Computed values

| Formula | Case | Functional | Remark | Decadic logarithm of the maximum rate coefficient in s⁻¹ at 300 °C in 100 Pa of N2 |
|---|---|---|---|---|
| gas-phase reaction Ir(EtCp)(chd) → Ir(cyclo[C(CH2)CHCHCHCH])(chd) + CH3 | chd: 1,3-cyclohexadiene | a collision-limit estimate on ωB97M-V//PBE0-D3(BJ) with Lindemann falloff | not checked against measurements | -12.1 |
| gas-phase reaction AlH2(iPr-amd) → AlH2(CH3) + CH3CH(CH3)NC(CH3)NCHCH3 | iPr-amd: N,N'-diisopropylacetamidinate | transition-state theory on ωB97M(2)//PBE0-D3(BJ) with Lindemann falloff | the same calculation in ωB97M-V missed its lab check on main-group rates; the saddle lies below the separated products; a bond opens before this saddle, over an unknown barrier | -8.5 |
| gas-phase reaction Cu(Me-amd) → Cu + Me-amd | Me-amd: N,N'-dimethylacetamidinate | a collision-limit estimate on ωB97M-V//PBE0-D3(BJ) with Lindemann falloff | not checked against measurements | -7.2 |
| gas-phase reaction AlBrCl2 → AlCl2 + Br | - | a collision-limit estimate on PBE0-D3(BJ) with Lindemann falloff | not checked against measurements | -22.9 |
| gas-phase reaction Si3H8 → Si2H6 + SiH2 | - | transition-state theory on ωB97M(2)//ωB97M-V with Lindemann falloff | the same calculation in ωB97M-V missed its lab check on main-group rates; the saddle lies below the separated products | -3.5 |
| gas-phase reaction SiF(CH3)3 → SiF(CH3)2 + CH3 | - | a collision-limit estimate on ωB97M(2)//PBE0-D3(BJ) with Lindemann falloff | not checked against measurements | -17.8 |
| gas-phase reaction SiBr3N(CH3)2 → SiBr2N(CH3)2 + Br | - | a collision-limit estimate on ωB97M(2)//PBE0-D3(BJ) with Lindemann falloff | not checked against measurements | -17.5 |
| gas-phase reaction Sc(Me-amd)3 → Sc(Me-amd)2(CH3) + CH3NCNCH3 | Me-amd: N,N'-dimethylacetamidinate | transition-state theory on r2SCAN-D4//PBE0-D3(BJ) with Lindemann falloff | the same calculation in ωB97M-V missed its lab check on main-group rates; the saddle lies below the separated products; a bond opens before this saddle, over an unknown barrier | -7.7 |